Calculated properties

MoWTe<sub>4</sub>, nanosheet, +1.5% equibiaxial in-plane strain by PET-MAD-S 1.6 (machine-learned potential) -> lowest optical phonon at the zone centre (negative if imaginary) 66.76 cm⁻¹
AuCu3-type YIn<sub>3</sub> in Pm-3m, #221 by PW91 -> bulk modulus 54 GPa